DFT results

When a Bi substitutional on Si (site 2 of 2) in Al9FeMg3Si5 [P31m, #157] (1 in every 15 substituted) is calculated with PBEsol, the density of states within about 0.4 eV of the Fermi level is 0.271 states/eV per atom.
When a Tl substitutional on Al (4-fold site) in Ag4Al3Sr2Zn [P-4m2, #115] (1 in every 12 substituted) is calculated with r2SCAN, the density of states within about 0.4 eV of the Fermi level is 0.508 states/eV per atom.
When a Gd substitutional on Cd in rock-salt cadmium(II) oxide (1 in every 16 substituted) is calculated with PBEsol, the density of states within about 0.4 eV of the Fermi level is 0.039 states/eV per atom, the spin polarisation near the Fermi level is -0.98 %, the net spin moment of the cell is 6.983 μB and the largest spin moment on one atom is 6.776 μB.
We ran r²SCAN+SOC on dihafnium sulfide (Hf2S) [P63/mmc, #194] and found that its density of states within about 0.4 eV of the Fermi level is 0.440 states/eV per atom.
We ran HSE06 on a neutral Mg monovacancy in MgZr3 [Pmmn, #59] (32-atom supercell) and found that its density of states within about 0.4 eV of the Fermi level is 0.860 states/eV per atom.
When neutral Zn on the Ag site (site 1 of 7) in Ag14AuZn [Amm2, #38] (32-atom supercell) is calculated with r2SCAN, the density of states within about 0.4 eV of the Fermi level is 0.250 states/eV per atom.
We ran OFR2 on MgPd4Sb3Sr2 [P-4m2, #115] and found that its density of states within about 0.4 eV of the Fermi level is 0.433 states/eV per atom.
We ran HSE06 on Ga4InP2Sb3 [Cm, #8] (remark: doubtful: the average over energy may be far from the value at the Fermi level itself, and can even change the other way) and found that its density of states within about 0.4 eV of the Fermi level is 0.009 states/eV per atom.
When Pt8Ru [I4/mmm, #139] is calculated with r2SCAN, the density of states within about 0.4 eV of the Fermi level is 1.490 states/eV per atom.
When neutral Ag on the Sn site in Ag3Se3Sn [R-3, #148] (28-atom supercell) is calculated with PBEsol, the density of states within about 0.4 eV of the Fermi level is 0.310 states/eV per atom.
When a neutral Ca monovacancy (site 1 of 4) in Ca6PtRh [Amm2, #38] (24-atom supercell) is calculated with r²SCAN+SOC, the density of states within about 0.4 eV of the Fermi level is 0.575 states/eV per atom.
We ran r²SCAN-L on neutral interstitial C in C7Hf3Nb3Ti [Cm, #8] (42-atom supercell) and found that its density of states within about 0.4 eV of the Fermi level is 0.260 states/eV per atom.
We ran PBEsol on Ca substituting for Nb in A15 Nb3Si [Pm-3n] (1 in 24) and found that its density of states within about 0.4 eV of the Fermi level is 0.982 states/eV per atom.
We ran HSE06 on Hf3Zr2N5 [Cm] and found that its density of states within about 0.4 eV of the Fermi level is 0.266 states/eV per atom.
When a Ni substitutional on Al in Al2Pt4ScY [P-6m2, #187] (1 in every 8 substituted) is calculated with SCAN+rVV10, the density of states within about 0.4 eV of the Fermi level is 0.494 states/eV per atom.
When a neutral Co vacancy in Co2AuSe4 [I41/amd] (28-atom cell) is calculated with r2SCAN, the density of states within about 0.4 eV of the Fermi level is 0.500 states/eV per atom.
When a Ga substitutional on Zn (14-fold site) in FeY4Zn3 [P4/mmm, #123] (1 in every 12 substituted) is calculated with r2SCAN, the density of states within about 0.4 eV of the Fermi level is 0.818 states/eV per atom, the spin polarisation near the Fermi level is -18.43 % and the largest spin moment on one atom is 2.759 μB.
We ran HSE06 on an Au substitutional on Zn (site 2 of 5) in Ca2GaZn7 [P-4m2, #115] (14.3% Au-doped) and found that its density of states within about 0.4 eV of the Fermi level is 0.365 states/eV per atom.
We ran HSE06 on a Fe substitutional on Sc in CrB-type scandium monosilicide (1 in every 14 substituted) and found that its density of states within about 0.4 eV of the Fermi level is 0.378 states/eV per atom, its spin polarisation near the Fermi level is -2.79 %, its net spin moment of the cell is 3.252 μB and its largest spin moment on one atom is 3.358 μB.
When a Fe substitutional on Co in CoInPt6 [Pmmm, #47] (1 in every 4 substituted) is calculated with r2SCAN, the density of states within about 0.4 eV of the Fermi level is 0.722 states/eV per atom, the spin polarisation near the Fermi level is 3.33 %, the net spin moment of the cell is 1.51 μB and the largest spin moment on one atom is 3.595 μB.
We ran PBEsol on AlN6NbW4 [P3m1, #156] and found that its density of states within about 0.4 eV of the Fermi level is 0.596 states/eV per atom.
We ran LDA on Cd substituting for Al in Ni3CuAl4 [Im-3m] (1 in 16) and found that its density of states within about 0.4 eV of the Fermi level is 0.361 states/eV per atom.
When a neutral Rh monovacancy in Rh2Ti2Y [I4/mmm, #139] (25-atom supercell) is calculated with r2SCAN, the density of states within about 0.4 eV of the Fermi level is 0.997 states/eV per atom.
We ran r2SCAN on a neutral Ge monovacancy (next to 4 Ge, 1 Nb, 1 Si and 4 W) in Ge2NbSi2W [P4mm, #99] (24-atom supercell) and found that its density of states within about 0.4 eV of the Fermi level is 0.379 states/eV per atom.